DFT results

Crystal & Space group & Method & Remark & Energy of mixing ΔE$_{mix}$ (reference states: Zn$_{4}$STe$_{3}$ and Zn$_{4}$SSe$_{3}$, both in space group R3m) [meV per atom] \\
\hline
Zn8S2TeSe5 & Pm & LC-ωPBE & doubtful: it includes the strain energy of another functional's geometry & 9.056 \\